Calculated properties

- AlN(0001) with a 3:4 ratio of adsorbed F to top-layer Al, surface Al atom (bonded to F and 3 N; 1.7 Å below the adsorbate-free surface's top heavy atom; one of 3 alike) beside intact adsorbed SiMe3(NMe2), coverage 1.00 per nm²: PBEsol ΔSCF on r2SCAN+rVV10 geometries (remark: its lab check passed, but had no case like this; the slab has an unscreened polarization field; the slab's own field lowers the top's lines by roughly 0.55 eV against the substrate's; its calibration, in a metal, may not carry over; a bond of the surface opens) binding energy E<sub>b</sub> of the aluminum 2p3/2 level with respect to the vacuum level of the surface without adsorbates (calibrated to one measured line) 79.43 eV